half-Heusler LiPZn | DFT (r2SCAN) | magnetization M 0.00 μ_B/atom
CuO₅Sr₄ (space group P2/m) | DFT (r2SCAN) | magnetization M 0.00 μ_B/atom
Ga₂MoO₆ (space group P2₁/c) | DFT (r2SCAN) | magnetization M 0.00 μ_B/atom
As₂CuO₆ (space group C2/m) | r2SCAN+U | magnetization M 0.00 μ_B/atom